RPBE gives a single Cr adatom at a B step (with a triangular microfacet) of Ir(111) (remark: the same calculation in r2SCAN+rVV10 missed its lab check on barriers) a hopping barrier on the upper terrace of 0.175 eV, a hopping barrier along the step's foot of 0.335 eV, a barrier for descending the step by a hop, from its upper edge of 0.323 eV, a Ehrlich-Schwoebel barrier by a hop (descent saddle less terrace saddle) of 0.176 eV, a barrier for descending the step by exchange, from its upper edge of 0.744 eV and a Ehrlich-Schwoebel barrier by exchange (descent saddle less terrace saddle) of 0.596 eV.